Simulation summary

When one Ti adatom on the Rh(111) surface biaxially compressed by 1.5% is calculated with PBEsol (remark: the same calculation in r2SCAN+rVV10 missed its lab check on metal adatoms), the Eb of the adatom relative to the free atom (negative = bound) is -6.990 eV.
We ran HSE06+D3(BJ)//r²SCAN+rVV10 on an isolated Ti adatom on monolayer WS2 under 1.5% biaxial tensile strain (remark: the same calculation in r2SCAN+rVV10 missed its lab check on metal adatoms) and found that its Eb of the adatom relative to the free atom (negative = bound) is -1.919 eV.
When one Ni adatom on strained Cu(110) (εxx = εyy = +1.5%) is calculated with r²SCAN+rVV10 (remark: this method missed its lab check on metal adatoms; the adatom is metastable, as it's lower once it enters or rearranges the surface), the Eb of the adatom relative to the free atom (negative = bound) is -3.817 eV.
When one Ni adatom on the Al(111) surface biaxially compressed by 3% is calculated with RPBE (remark: the same calculation in r2SCAN+rVV10 missed its lab check on metal adatoms), the Eb of the adatom relative to the free atom (negative = bound) is -3.526 eV.
When an isolated Zn adatom on Re(0001) is calculated with r²SCAN+rVV10 (remark: this method missed its lab check on metal adatoms), the Eb of the adatom relative to the free atom (negative = bound) is -2.024 eV.
When a single Zr adatom on Ru(10-10) is calculated with PBEsol (remark: the same calculation in r2SCAN+rVV10 missed its lab check on metal adatoms), the Eb of the adatom relative to the free atom (negative = bound) is -8.152 eV.
We ran PBEsol on a single Zn atom adsorbed on the H-passivated Si(100)-2×1 surface with one H per dimer atom (remark: the same calculation in r2SCAN+rVV10 missed its lab check on metal adatoms) and found that its Eb of the adatom relative to the free atom (negative = bound) is -0.368 eV.
When a single Hf adatom on θ-TaN(0001), with a full layer of NH in the places of the next N is calculated with RPBE (remark: the same calculation in r2SCAN+rVV10 missed its lab check on metal adatoms; it has partly or wholly broken a bond of the surface; an idealized termination), the Eb of the adatom relative to the free atom (negative = bound) is -7.029 eV.